First-principles data

Q: What does MACE-MPA-0 (machine-learned potential) give for the tantalum hafnium silicide Ta2HfSi6 [No. 21]?
A: The ΔE_f is -0.45 eV/atom.

Q: What does DFT-PBEsol give for In2GaN2Sb [No. 156]?
A: The ΔE_f is -0.03 eV/atom.

Q: What does PET-MAD-S 1.6 (machine-learned potential) give for ordered Sn0.3Ge0.4Si0.3 [No. 8]?
A: The ΔE_f is 0.10 eV/atom.

Q: What does DFT-PBE give for Hf2ZrV intermetallic [No. 44]?
A: The ΔE_f is 0.13 eV/atom.

Task: estimate the DFT (LDA) result for the lanthanum lutetium aluminum oxide La2LuAlO6 [No. 148].
Answer: ΔE_f -3.77 eV/atom

Q: What does DFT-PBEsol give for PtAgCuAl [Pmmm] (remark: doubtful: it includes the strain energy of another functional's geometry)?
A: The ΔE_f is -0.35 eV/atom.

Q: What does PET-MAD-S 1.6 (machine-learned potential) give for AuScHg2 [Fm-3m]?
A: The ΔE_f is -0.35 eV/atom.

Q: What does MS2 give for RuOS [Cmmm] (remark: doubtful: it includes the strain energy of another functional's geometry)?
A: The ΔE_f is -0.61 eV/atom.

Q: What does DFT-PBE give for the silver palladium bromide Ag2PdBr4 [No. 123]?
A: The ΔE_f is -0.31 eV/atom.

Task: estimate the DFT-PBEsol result for tungsten disilicide [No. 225].
Answer: ΔE_f 0.48 eV/atom
In the lab, WSi2 (I4/mmm) shows a formation enthalpy of -91.8 kJ/mol.

Task: estimate the revPBE result for the lead tin titanium oxide Pb3SnTi2O9 [No. 65].
Answer: ΔE_f -1.87 eV/atom

Q: What does PBE+U give for RbNiV2O7 [P2/c]?
A: The ΔE_f is -2.04 eV/atom.